Calculated properties

With r2SCAN+U, we obtain for beta-VO(SO4) (Pnma) a largest atomic moment of 0.74 μB, a magnetisation of 0.00 T and a lead of parallel spins over the best other order of -3 meV per magnetic atom.
Calculations on Co3O2F4 (P21/c) with r2SCAN+rVV10 yield a density of 5.02 g/cm³, an energy above competing phases of 20 meV/atom and a cohesive energy of 4.58 eV/atom.